Computed values

alpha-Al2O3 (space group R-3c), Zn on Al's site next to Zn on Al's site, charge -1, spin 1/2, about C1 symmetry, nucleus: O with 3 Al at 1.82 to 1.95 Å and 1 Zn at 2.15 Å, 2.78 Å from the atom with the most spin; HSE06 (remark: HSE06, which gave the structure, may spread the hole too far); principal ¹⁷O hyperfine value (smallest in size) 2.43 MHz; principal ¹⁷O hyperfine value (middle in size) 2.52 MHz; principal ¹⁷O hyperfine value (largest in size) -37.6 MHz; core-polarization part of the isotropic ¹⁷O hyperfine coupling 11.1 MHz
m-hafnium dioxide, Ba on the Hf site adjacent to N on the O site, charge +2, spin 1/2, on the O site with 3 Hf at a mean 2.08 Å, about C1 symmetry, nucleus: O with 1 N at 1.34 Å, 2 Hf at 2.11 to 2.53 Å and 1 Ba at 2.46 Å, 1.34 Å from the atom with the most spin; HSE06; principal ¹⁷O hyperfine value (smallest in size) 11.5 MHz; principal ¹⁷O hyperfine value (middle in size) 14.0 MHz; principal ¹⁷O hyperfine value (largest in size) -66.5 MHz; core-polarization part of the isotropic ¹⁷O hyperfine coupling 19.6 MHz